Simulation summary

r2SCAN+U gives MgNiMn₃O₈ in P6₃mc a site magnetic moment (max.) of 2.64 μ_B, a saturation magnetization of 0.00 T and a ferromagnetic stabilization energy relative to the lowest competing magnetic order of -3 meV per magnetic atom.
r2SCAN+rVV10 predicts that triclinic intermetallic Ca<sub>16</sub>Mg<sub>7</sub>FeBi<sub>16</sub> in P1, #1 has a site magnetic moment (max.) of 3.33 μ_B, a saturation magnetization of 0.00 T and a ferromagnetic stabilization energy relative to the lowest competing magnetic order of -4 meV per magnetic atom.
r2SCAN meta-GGA predicts that tetragonal strontium manganese oxide (Sr<sub>5</sub>Mn<sub>5</sub>O<sub>13</sub>) in P4/m, #83 has a site magnetic moment (max.) of 3.08 μ_B, a saturation magnetization of 0.00 T and a ferromagnetic stabilization energy relative to the lowest competing magnetic order of -51 meV per magnetic atom.
r2SCAN meta-GGA predicts that GdSeI in Pmmn has a site magnetic moment (max.) of 6.99 μ_B, a saturation magnetization of 0.00 T and a ferromagnetic stabilization energy relative to the lowest competing magnetic order of -4 meV per magnetic atom.
r2SCAN meta-GGA predicts that monoclinic zinc hafnium niobium oxide (Zn<sub>16</sub>Hf<sub>7</sub>NbO<sub>32</sub>) in C2/m, #12 (remark: the magnetic order is undecided) has a site magnetic moment (max.) of 0.47 μ_B, a saturation magnetization of 0.02 T and a ferromagnetic stabilization energy relative to the lowest competing magnetic order of 0.0 meV per magnetic atom.
HSE06 hybrid DFT gives monoclinic Mg<sub>4</sub>PtAl<sub>3</sub>Cr<sub>4</sub>S<sub>16</sub> in P2/m, #10 a site magnetic moment (max.) of 2.83 μ_B, a saturation magnetization of 0.00 T and a ferromagnetic stabilization energy relative to the lowest competing magnetic order of -15 meV per magnetic atom.
r2SCAN+U gives manganese aluminate spinel a site magnetic moment (max.) of 4.01 μ_B, a saturation magnetization of 0.00 T and a ferromagnetic stabilization energy relative to the lowest competing magnetic order of -28 meV per magnetic atom. In the lab, MnAl2O4 (Fd-3m) shows an ordered moment of 3.3 μB (spinel, for Mn, neutron diffraction).
r2SCAN+rVV10 predicts that monoclinic NiSbS<sub>3</sub> in C2/m, #12 has a site magnetic moment (max.) of 1.33 μ_B, a saturation magnetization of 0.00 T and a ferromagnetic stabilization energy relative to the lowest competing magnetic order of -29 meV per magnetic atom.
r2SCAN meta-GGA predicts that hexagonal intermetallic CaNi<sub>3</sub> in P6<sub>3</sub>/mmc, #194 (remark: the magnetic order is undecided) has a site magnetic moment (max.) of 0.48 μ_B, a saturation magnetization of 0.18 T, an abs(P(E<sub>F</sub>)) of 18 % and a ferromagnetic stabilization energy relative to the lowest competing magnetic order of 0.0 meV per magnetic atom.
r2SCAN+U gives monoclinic iron chromium vanadium oxide (Fe<sub>3</sub>CrV<sub>4</sub>O<sub>16</sub>) in C2, #5 a site magnetic moment (max.) of 3.94 μ_B, a saturation magnetization of 0.00 T and a ferromagnetic stabilization energy relative to the lowest competing magnetic order of -14 meV per magnetic atom.
HSE06 hybrid DFT predicts that Zn2Mn2Nb2O9 in P-3c1 has a site magnetic moment (max.) of 4.21 μ_B, a saturation magnetization of 0.00 T and a ferromagnetic stabilization energy relative to the lowest competing magnetic order of -45 meV per magnetic atom.
r2SCAN+rVV10 predicts that orthorhombic lead tungsten selenide (Pb<sub>31</sub>WSe<sub>32</sub>) in Fmm2, #42 has a site magnetic moment (max.) of 1.90 μ_B, a saturation magnetization of 0.02 T, an abs(P(E<sub>F</sub>)) of 19 % and a ferromagnetic stabilization energy relative to the lowest competing magnetic order of 4 meV per magnetic atom.